{"compound": "cubic copper", "space_group": "Fm-3m, No. 225", "system": "Al_Cu + C_i defect complex, 108-site supercell, pair separation 3.20 Å, 3 common host neighbors, C coordinated by 6 Cu", "method": "r²SCAN", "change in the relaxation volume on pairing [Å³]": 0.1, "largest displacement of a host atom [Å]": 0.14, "Bader charge of Al [e]": 1.73, "shortest Al-Cu distance [Å]": 2.51, "displacement of Al off the lattice site [Å]": 0.07, "Bader charge of C [e]": -0.94}
{"compound": "cubic molybdenum", "space_group": "Im-3m, No. 229", "system": "complex of two titanium atoms replacing two molybdenum atoms, 108-site supercell, 5.24 Å apart, on lattice sites 5.23 Å apart, sharing no host neighbours", "method": "r²SCAN", "change in the relaxation volume on pairing [Å³]": 0.1, "largest displacement of a host atom [Å]": 0.02, "Bader charge of Ti [e]": 1.20, "shortest Ti-Mo distance [Å]": 2.74, "displacement of Ti off the lattice site [Å]": 0.00}
{"compound": "Ir", "space_group": "Fm-3m", "system": "Ti-Ti pair (Ti on Ir's site), 108-site supercell, 4.73 Å apart, on lattice sites 4.72 Å apart, sharing 2 host neighbours", "method": "r²SCAN", "change in the relaxation volume on pairing [Å³]": 0.1, "largest displacement of a host atom [Å]": 0.02, "Bader charge of Ti [e]": 1.58, "shortest Ti-Ir distance [Å]": 2.70, "displacement of Ti off the lattice site [Å]": 0.00}
{"compound": "Ru", "space_group": "P63/mmc", "system": "N-N pair (interstitial N), 96-site supercell, 2.59 Å apart, sharing 2 host neighbours, each N beside 6 Ru", "method": "r²SCAN", "change in the relaxation volume on pairing [Å³]": -0.4, "largest displacement of a host atom [Å]": 0.26, "Bader charge of N [e]": -1.08, "shortest N-Ru distance [Å]": 2.01}
{"compound": "cubic aluminium", "space_group": "Fm-3m, No. 225", "system": "Cu_Al + O_i defect complex, separated by 4.43 Å, 1 host atom adjacent to both, 4 Al around O, 108-site supercell", "method": "r²SCAN", "change in the relaxation volume on pairing [Å³]": 0.5, "largest displacement of a host atom [Å]": 0.17, "Bader charge of Cu [e]": -0.82, "shortest Cu-Al distance [Å]": 2.72, "displacement of Cu off the lattice site [Å]": 0.08, "Bader charge of O [e]": -1.86}
{"compound": "cubic metallic silver", "space_group": "Fm-3m, No. 225", "system": "Cu-In complex formed by replacing two Ag atoms with one Cu and one In, cell with 108 lattice sites, actual separation 2.87 Å, nominal site separation 2.90 Å, 4 mutual host neighbours", "method": "r²SCAN", "change in the relaxation volume on pairing [Å³]": 0.7, "largest displacement of a host atom [Å]": 0.05, "Bader charge of Cu [e]": 0.07, "shortest Cu-Ag distance [Å]": 2.83, "displacement of Cu off the lattice site [Å]": 0.02, "Bader charge of In [e]": 0.46}
{"compound": "tetragonal copper dialuminide", "space_group": "I4/mcm, No. 140", "system": "interstitial H paired with interstitial N, solutes separated by 2.94 Å in a θ-phase supercell of 96 sites, no host atom adjacent to both, 2 Al next to H and 4 Al next to N", "method": "r²SCAN", "change in the relaxation volume on pairing [Å³]": -1.5, "largest displacement of a host atom [Å]": 0.25, "Bader charge of H [e]": -0.93, "shortest H-Al distance [Å]": 1.69, "Bader charge of N [e]": -2.39, "shortest N-Al distance [Å]": 1.89}